When the band of the bend of OH bonded to Si (the lower in wavenumber of 2 such; 2 modes per cell) at the reacting site before the step Ta-O-H* + HfCl4 → Ta-O-HfCl3* + HCl (earlier: TaCl5 binds at O-H and loses Cl as HCl, then H2O replaces the grafted group's Cl with OH, releasing HCl (four times)) on α-cristobalite SiO2(101) with 4.9 single silanols per nm² (1.6 nm² cell) is calculated with r2SCAN+rVV10 (remark: such values missed their lab check in r2SCAN+rVV10), the intensity-weighted mean harmonic frequency is 1001 cm⁻¹.